formula & symmetry & method & result \\
\hline
thallium tantalum selenide TlTaSe$_{3}$ & Pnma, orthorhombic & r²SCAN+rVV10 & elastic constant (C44) 13.9 GPa; elastic constant (C55) 21.4 GPa; elastic constant (C66) 21.0 GPa \\
Lu(CH$_{3}$ON)$_{2}$(HCO$_{2}$)$_{3}$ & C2, monoclinic & r²SCAN & elastic constant (C46) 0.9 GPa \\
intermetallic Y$_{2}$Ag$_{5}$Al$_{5}$ & Pmmm, orthorhombic & r²SCAN & elastic constant (C44) 56.2 GPa; elastic constant (C55) 57.2 GPa; elastic constant (C66) 56.7 GPa \\
double perovskite Sr$_{2}$CdTeO$_{6}$ & - & r²SCAN & elastic constant (C46) -3.7 GPa \\
Tm & R-3m, rhombohedral & r²SCAN & elastic constant (C11) 93.7 GPa; elastic constant (C12) 28.9 GPa; elastic constant (C13) 18.4 GPa; elastic constant (C33) 90.9 GPa; elastic constant (C44) 29.3 GPa; elastic constant (C14) 5.3 GPa \\
TmCd2 & P6/mmm & r²SCAN & elastic constant (C11) 136 GPa; elastic constant (C12) 43.1 GPa; elastic constant (C13) 41.4 GPa; elastic constant (C33) 81.1 GPa; elastic constant (C44) 32.3 GPa \\
K$_{2}$Zn(SO$_{4}$)$_{2}$·6H$_{2}$O & P2$_{1}$/c, monoclinic & r²SCAN & elastic constant (C11) 40.8 GPa; elastic constant (C12) 21.9 GPa; elastic constant (C13) 21.7 GPa; elastic constant (C22) 46.9 GPa; elastic constant (C23) 16.9 GPa; elastic constant (C33) 46.3 GPa \\
Sr2AgAuAs2 & P-6m2 & r²SCAN+rVV10 & elastic constant (C11) 145 GPa; elastic constant (C12) 58.5 GPa; elastic constant (C13) 27.7 GPa; elastic constant (C33) 79.2 GPa; elastic constant (C44) 31.5 GPa \\
yttrium chromium boride YCr$_{2}$B$_{6}$ & Immm, orthorhombic & r²SCAN & elastic constant (C11) 429 GPa; elastic constant (C12) 73.7 GPa; elastic constant (C13) 72.7 GPa; elastic constant (C22) 352 GPa; elastic constant (C23) 152 GPa; elastic constant (C33) 486 GPa \\
Sr3In2 & C2/c & r²SCAN & elastic constant (C46) 1.3 GPa \\
As6 Ba1 O24 Zr4 & R-3, rhombohedral & r²SCAN & elastic constant (C11) 75.4 GPa; elastic constant (C12) 10.4 GPa; elastic constant (C13) 41.8 GPa; elastic constant (C33) 129 GPa; elastic constant (C44) 51.0 GPa; elastic constant (C14) -10.0 GPa \\
intermetallic La$_{2}$Ag$_{2}$Sn & Immm, orthorhombic & r²SCAN & elastic constant (C11) 100 GPa; elastic constant (C12) 57.4 GPa; elastic constant (C13) 55.6 GPa; elastic constant (C22) 83.9 GPa; elastic constant (C23) 48.4 GPa; elastic constant (C33) 81.5 GPa \\
C$_{16}$H$_{10}$AgClN$_{2}$O$_{4}$ & Pc, monoclinic & r²SCAN+rVV10 & elastic constant (C44) 9.5 GPa; elastic constant (C55) 6.9 GPa; elastic constant (C66) 4.7 GPa; elastic constant (C15) 1.5 GPa; elastic constant (C25) -0.9 GPa; elastic constant (C35) -1.4 GPa \\
Ge1 Mn1 O3 & Pmma, orthorhombic & r²SCAN+U & elastic constant (C44) 28.1 GPa; elastic constant (C55) 60.5 GPa; elastic constant (C66) 82.9 GPa \\
Nb2PdTe6 & C2/m & r²SCAN+rVV10 & elastic constant (C44) 17.2 GPa; elastic constant (C55) 12.1 GPa; elastic constant (C66) 11.7 GPa; elastic constant (C15) 5.3 GPa; elastic constant (C25) 1.2 GPa; elastic constant (C35) 5.7 GPa \\
tungsten silicide WSi & P2$_{1}$3, cubic & r²SCAN & elastic constant (C11) 438 GPa; elastic constant (C12) 154 GPa; elastic constant (C44) 143 GPa \\